crystal	space group	functional	remark	result
monoclinic CaRhS6Sr2	P21/c	PET-OMat-S (machine-learned potential)	-	Hill-averaged shear modulus GH 21.79 GPa; polycrystalline Young's modulus (Hill) 57.76 GPa; ν_VRH 0.326; longitudinal sound speed in the polycrystalline material 4.760 km s⁻¹; aggregate shear-wave velocity VS 2.421 km s⁻¹; θD from the mean sound velocity 284.8 K
trigonal CdTe2Zn	P3m1	PBEsol+D3	doubtful: it includes the strain energy of another functional's geometry	ΔHf -0.31 eV per atom
trigonal AlLuSi2	P-3m1	MACE-MPA-0 (machine-learned potential)	-	cell volume per atom 18.7 Å3/atom
Ca4Ir2Ni2AlGa	C2	DFT-HSE06	-	calculated energy band gap 0.00 eV